tetragonal gold(I) bromide (AuBr) (No. 138)
functional: LDA
mean electron effective mass: 0.43 m_e